Simulation summary

PrIr2Si2 [Pnma] / r²SCAN / energy of formation -0.96 eV per atom